## bare NiSi(010) surface, indexed in Pnma with b as the shortest axis, reaction Ru(tmm)(CO)3 → Ru(tmm)(CO)2* + CO* (Ru(tmm)(CO)3 = tricarbonyl(trimethylenemethane)ruthenium) at a full inhibitor layer of (dimethylamino)trimethylsilane (bound by SiMe3(NMe2) → SiC5H14N* + ½ H2; 0.9 per nm²), 1.13 nm² periodic slab model
r²SCAN+rVV10 results
remark: the slab has a lower form
Ru–C distance of the forming or breaking bond in the activated complex: 2.64 Å
Ru–Si distance of the forming or breaking bond in the activated complex: 3.02 Å
C–Si distance of the forming or breaking bond in the activated complex: 1.88 Å

## pristine Ru(0001), reaction Ru(chd)(CO)3 → Ru(chd)(CO)2* + CO* (Ru(chd)(CO)3 = tricarbonyl(1,3-cyclohexadiene)ruthenium) at a full inhibitor layer of trimethoxy(propyl)silane (bound by Si(nPr)(OMe)3 → SiC6H15O3* + ½ H2; 1.9 per nm²), 1.57 nm² periodic slab model
r²SCAN+rVV10 results
remark: the inhibitors move aside, over an unknown barrier
shorter of the two reacting Ru-C distances at the TS: 1.86 Å
longer of the two reacting Ru-C distances at the TS: 2.57 Å

## clean TiN(100), reaction Ru(tmm)(CO)3 → Ru(tmm)(CO)2* + CO* (Ru(tmm)(CO)3 = tricarbonyl(trimethylenemethane)ruthenium) at a full inhibitor layer of methanethiol (bound by MeSH → CH3S* + ½ H2; 6.2 per nm²), less one molecule per cell,, 1.78 nm² periodic slab model
r²SCAN+rVV10 results
remark: an unconfirmed saddle; other bonds change too
Ru–C distance of the forming or breaking bond in the activated complex: 2.25 Å
C–Ti distance of the forming or breaking bond in the activated complex: 2.46 Å

## bare Cu(111), reaction Ru(tmm)(CO)3 → Ru(tmm)(CO)2* + CO* (Ru(tmm)(CO)3 = tricarbonyl(trimethylenemethane)ruthenium) at a full inhibitor layer of butylphosphonic acid (bound by BuPO3H2 → PC4H10O3* + ½ H2; 5.4 per nm²), 1.48 nm² cell
r²SCAN+rVV10 results
remark: a surface atom is drawn up, over an unknown barrier; an unconfirmed saddle; the inhibitors move aside, over an unknown barrier
Ru–C distance of the forming or breaking bond in the activated complex: 2.75 Å
Ru–Cu distance of the forming or breaking bond in the activated complex: 2.50 Å
C–Cu distance of the forming or breaking bond in the activated complex: 1.83 Å

## pristine Pt(111), reaction Ru(tmm)(CO)3 → Ru(tmm)(CO)2* + CO* (Ru(tmm)(CO)3 = tricarbonyl(trimethylenemethane)ruthenium) at a full inhibitor layer of ethanol (bound by EtOH → C2H5O* + ½ H2; 4.2 per nm²), 1.67 nm² periodic slab model
r²SCAN+rVV10 results
remark: the reference layer relaxed to a lower form
Ru–C distance of the forming or breaking bond in the activated complex: 2.61 Å
Ru–Pt distance of the forming or breaking bond in the activated complex: 2.62 Å
C–Pt distance of the forming or breaking bond in the activated complex: 1.86 Å

## pristine Mo(110), reaction Ru(tmm)(CO)3 → Ru(tmm)(CO)2* + CO* (Ru(tmm)(CO)3 = tricarbonyl(trimethylenemethane)ruthenium) at a full inhibitor layer of acetylacetone (enol) (bound by Hacac → C5H7O2* + ½ H2; 3.3 per nm²), less one molecule per cell,, 1.54 nm² periodic slab model
r²SCAN+rVV10 results
Ru–C distance of the forming or breaking bond in the activated complex: 2.43 Å
Ru–Mo distance of the forming or breaking bond in the activated complex: 2.97 Å
C–Mo distance of the forming or breaking bond in the activated complex: 2.37 Å

## pristine Co(0001), reaction Ru(tmm)(CO)3 → Ru(tmm)(CO)2* + CO* (Ru(tmm)(CO)3 = tricarbonyl(trimethylenemethane)ruthenium) at a full inhibitor layer of aniline (bound by aniline → C6H6N* + ½ H2; 2.0 per nm²), 1.47 nm² periodic slab model
r²SCAN+rVV10 results
remark: the inhibitors move aside, over an unknown barrier
Ru–C distance of the forming or breaking bond in the activated complex: 2.88 Å
Ru–Co distance of the forming or breaking bond in the activated complex: 2.54 Å
C–Co distance of the forming or breaking bond in the activated complex: 2.94 Å